Computed values

[DFT (r2SCAN)] Mg8Pd9Sn8 (No. 216): net moment = 0.0 μB per atom
[hybrid DFT (HSE06)] HfOS (P4/nmm) (remark: with spin-orbit coupling): energy above competing phases = 51 meV/atom
[r2SCAN+rVV10] ReAsS (No. 31): volume = 16 Å³ per atom
[r2SCAN+rVV10] Rb2HfTe2F (P-3m1): calculated band gap = 0.0 eV